Computed values

| formula | symmetry | case | functional | energy relative to the unstrained structure [meV per atom] | ⟨σ∥⟩ (tension positive) [GPa] |
|---|---|---|---|---|---|
| silver aluminate | P63/mmc, hexagonal | ε_biax = +1.5% in the (0001) plane | CHGNet 0.3.0 (machine-learned potential) | 4.137 | 3.955 |